Crystal; Method; Remark; Result
substitutional defect Al_S in an unsupported 2H-MoS2 sheet one monolayer thick; r²SCAN+rVV10; not checked against measurements; formation energy when neutral (from fcc Al and α-S) 3.74 eV
substitutional defect Ag_W in an unsupported 2H-WSe2 sheet one monolayer thick; HSE06 hybrid DFT; not checked against measurements; neutral formation energy relative to fcc Ag and bcc W 5.81 eV
Cu on S's site in free-standing monolayer 2H-WS2; r²SCAN+rVV10; not checked against measurements; formation energy when neutral (from fcc Cu and α-S) 4.13 eV